crystal, symmetry, system, theory, remark, result
"aqueous conversion of [Ru(C6H4O2)(H2O)4] (octahedral, singlet, ligand bound by 2 phenolic O) to [Ru(C6H5O2)(OH)(H2O)4] (octahedral, singlet, ligand bound by 1 phenolic O, protonated at phenolic O)", -, "balanced by liquid water; ligand, in any protonation state: catecholate", r²SCAN-D4/SMD//B3LYP-D4 with no outer waters, not checked against measurements, standard Gibbs energy change at 25 °C 32.0 kJ/mol
AlMe2Cl adsorbed on bare monoclinic HfO2(-111), -, "coverage 0.76 per nm², intact", HSE06-D3//r²SCAN+rVV10, not checked against measurements, E_ads (vs. ½ [AlMe2Cl]2) -2.37 eV
the reaction WH* → W* + H* on W(110), -, -, rev-vdW-DF2, this method puts whole depositions too far uphill, reaction energy with each species adsorbed separately -0.25 eV
4H-silicon carbide, "P63mc, #186", "Li interstitial (Li(i)), 4H polytype, charge +1, no free-carrier scattering, 1e20 defects/cm³", HSE06 (partly with r²SCAN force constants) + T-matrix and Boltzmann transport, the same calculation in r2SCAN missed its lab check on dopants that give free carriers; the defect's scattering is probably a little low, average defect scattering rate of 2 THz phonons from the force-constant difference alone 0.034 ns⁻¹; average defect scattering rate of 3 THz phonons from the force-constant difference alone 0.17 ns⁻¹; average defect scattering rate of 4 THz phonons from the force-constant difference alone 0.52 ns⁻¹; average defect scattering rate of 6 THz phonons from the force-constant difference alone 2.8 ns⁻¹; average defect scattering rate of 8 THz phonons from the force-constant difference alone 16 ns⁻¹; average defect scattering rate of 12 THz phonons from the force-constant difference alone 59 ns⁻¹
rhombohedral yttrium oxyfluoride, -, "Gd at the Y position (GdY), with the pure elements as reservoirs", rev-vdW-DF2 with HSE06 band edges, the guest's 4f shell is frozen; not checked against measurements, defect formation enthalpy with the Fermi energy at midgap 0.31 eV; preferred defect charge q with the electron chemical potential at mid-gap 0.00 e
bixbyite indium(III) oxide, -, "Sr at the In position (SrIn), S6-symmetric In site, charge -1", HSE06 (partly with r²SCAN force constants) + T-matrix, not checked against measurements; the defect's scattering is probably a little low; a weak resonance can come from the cell's size, phonon-scattering resonance frequency f_res 2.1 THz
isolated system of one neutral phosphorus atom and one neutral calcium atom, -, "lowest electronic state found, classical scattering by the repulsive part of the potential, by centre-of-mass energy", scalar-relativistic CCSD(T), not checked against measurements, σMT(E = 100 eV) 3.37 Å²; σMT(E = 300 eV) 1.93 Å²; σMT(E = 1000 eV) 0.830 Å²; σMT(E = 3000 eV) 0.361 Å²
the reaction SiFCH3* → CH3* + SiF* on Ru(0001), -, -, r²SCAN+rVV10//rev-vdW-DF2, the same calculation in rev-vdW-DF2 missed its lab check, activation barrier relative to the adsorbed reactant 0.21 eV
ring-to-chain isomerization of adsorbed C6 on Mo(321), -, "chain-C6: a chain of bare carbon atoms, ring-C6: a ring of bare carbon atoms", harmonic transition-state theory on optB88-vdW//rev-vdW-DF2, the same calculation in rev-vdW-DF2 missed its lab check on barriers, log₁₀ of the forward rate constant kf (s⁻¹) at 200 °C 9.0; log₁₀ of the forward rate constant kf (s⁻¹) at 300 °C 9.7; log₁₀ of the forward rate constant kf (s⁻¹) at 400 °C 10.3; log10 of the reverse rate constant in s⁻¹ at 300 °C -5.1
clean (111) facet of Pt, -, "MoO2Cl2 adsorbed on a full inhibitor layer of (dimethylamino)trimethylsilane (bound by SiMe3(NMe2) → SiC5H14N* + ½ H2; 1.8 per nm²), 1.67 nm² cell", optB88-vdW//r²SCAN+rVV10, not checked against measurements, energy change on adsorption of the intact molecule (negative if bound) -0.73 eV
amorphous InGaZnO4 quenched at 3 K/ps, -, "Zn atom (bonded to 4 O; 3.31 Å from the defect) at an O vacancy holding one H (charge -1; as H on metal; the missing O was bonded to 1 In, 1 Ga and 2 Zn; nearest metals Zn at 1.6 Å, Zn at 1.9 Å, Ga at 2.2 Å, In at 2.6 Å and Ga at 3.0 Å)", r2SCAN, "not checked against measurements; a learned potential made the glass; metals trap two of the electrons, and in HSE06 such forms are almost never as stable as charge +1; without the cell's charged background, about 0.2 eV higher per unit of positive charge; with the core hole its sign may differ", initial-state ΔBE(Zn 1s) vs. the Zn mean in the defect-free film 0.34 eV; initial-state Zn 1s core-level binding energy shift relative to the same atom in the defect-free structure 0.15 eV
zinc-blende gallium arsenide, "F-43m, #216", "gallium–arsenic divacancy (VGa–VAs), charge -1, spin 1/2, about Cs symmetry, nucleus: Ga with 3 As at 2.40 to 2.41 Å, 4.24 Å from the atom with the most spin, mean of 2 alike", PBEsol on HSE06 geometries, this charge is never the stable one, local spin population from Voronoi analysis 0.100 electrons
isolated system of one neutral iron atom and one neutral lutetium atom, -, "lowest electronic state found, relative to the separate atoms", scalar-relativistic MP2, "not checked against measurements; less sure, as one determinant describes the pair poorly", pair interaction energy at an interatomic distance of 1.8 Å 2.384 eV
gas-phase dissociative ionization e⁻ + SiH2(NMe2)2 → SiH(NMe2)2 + H⁺ + 2 e⁻, -, -, PBE0-D3(BJ)//ωB97X-D3(BJ), not checked against measurements, thermochemical threshold at 0 K 17.34 eV
bare W(110) against amorphous Si3N4 having 4.3 NH2 and 4.3 NH sites per nm², -, "initial uptake of Mo(CO)6 after the inhibitor acetylacetone (enol) (100 Pa; a layer with a one-molecule gap in each cell wherever it stays), precursor at 10 Pa", transition-state theory on r²SCAN+rVV10 (no better than guessing on published processes), "this method missed its lab check on sticking probabilities; first steps on ideal surfaces, not a film's selectivity; one patch of a glass that a learned potential made; the slab has a lower form; this approach missed its lab check on selectivity; uptake on W(110) may be too high", log10 of the uptake selectivity for W(110) over Si3N4 (ratio of rates) at 150 °C 11.8; log10 of the uptake selectivity for W(110) over Si3N4 (ratio of rates) at 250 °C 10.3; log10 of the uptake selectivity for W(110) over Si3N4 (ratio of rates) at 350 °C 9.3
cubic Al2Lu, "Fd-3m, #227", Lu_Al-V_Al pair, RPBE, the same calculation in r2SCAN missed its lab check on diffusion in compounds, "activation energy for migration 1.04 eV; sum of defect formation energy and migration barrier, stoichiometric crystal at 300 °C 3.66 eV"